formula & symmetry & case & functional & remark & formation energy [eV] \\
\hline
K₃Ta₂NbO₉ & Cmmm & neutral O vacancy defect (Vac_O) (site 2 of 4), vs. pure elements, 30 atoms/cell & SevenNet-l3i5 (machine-learned potential) & - & 5.16 \\
In₃Al₄AsSb₆ & R3m & neutral Cu interstitial defect (Cuᵢ), vs. pure elements, 42 atoms/cell & HSE06 & doubtful: it includes the strain energy of another functional's geometry & 1.69 \\
ZrBi & P213 & neutral N interstitial, 32-atom cell, Zr-rich & LDA & doubtful: it includes the strain energy of another functional's geometry & -1.77 \\
InGaAlAs₃ & P3m1 & neutral As vacancy defect (Vac_As) (next to 3 Al and 1 In), vs. pure elements, 24 atoms/cell & WC & doubtful: it includes the strain energy of another functional's geometry & 3.21 \\
Cd₄SnS₄Se & R3m & neutral Cd vacancy defect (Vac_Cd) (site 1 of 4), vs. pure elements, 30 atoms/cell & PBEsol & doubtful: it relaxed to a cell whose proportions differ from the given one's by over 8% & 1.02 \\
CaYAuAg & F4̄3m & neutral Ag antisite on the Au site (Ag_Au), vs. pure elements, 32 atoms/cell & BLYP & doubtful: it includes the strain energy of another functional's geometry & 1.16 \\
PdBiSe & P3m1 & neutral Se antisite on the Pd site (Se_Pd), vs. pure elements, 27 atoms/cell & PET-MAD-S 1.6 (machine-learned potential) & - & 0.68 \\
ZrTaSeTe₃ & P3m1 & neutral Te vacancy defect (Vac_Te) (site 1 of 3), vs. pure elements, 24 atoms/cell & LDA & doubtful: it includes the strain energy of another functional's geometry & 1.75 \\
NbMo₃S₈ & - & neutral Mo vacancy defect (Vac_Mo) (site 3 of 3) in a sheet, vs. pure elements, 36 atoms/cell & r²SCAN+rVV10 & - & 6.87 \\
CoCuO₃ & R3̄ & neutral Co vacancy defect (Vac_Co), vs. pure elements, 40 atoms/cell & r²SCAN & doubtful: the cells may be in different spin or electronic states, so their differences needn't come from the stated change & 3.85 \\
La₆Ge₃I₅ & P1̄ & neutral La vacancy defect (Vac_La) (next to 4 Ge and 2 I), vs. pure elements, 28 atoms/cell & r²SCAN+SOC & doubtful: it includes the strain energy of another functional's geometry & 4.68 \\
KGaSb4 & Pnma & neutral Sb vacancy (site 3 of 4), 48-atom cell, from the pure elements & OFR2 & doubtful: it includes the strain energy of another functional's geometry & 1.69 \\
ZrWTi₃C₅ & R3m & neutral W antisite on the Zr site (W_Zr), vs. pure elements, 40 atoms/cell & HSE06 & doubtful: it includes the strain energy of another functional's geometry & 1.68 \\
Mg₃NiIn₃Ge₂ & P31m & neutral Ge antisite on the Mg site (Ge_Mg), vs. pure elements, 27 atoms/cell & GAM & doubtful: it includes the strain energy of another functional's geometry & 0.28 \\
TiMnIrGe & F4̄3m & neutral Ti vacancy defect (Vac_Ti), vs. pure elements, 32 atoms/cell & r²SCAN+rVV10 & doubtful & 2.76 \\
MgHf₃Pd₄ & P4/mmm & neutral Mg vacancy defect (Vac_Mg), vs. pure elements, 32 atoms/cell & PBEsol & - & 2.14 \\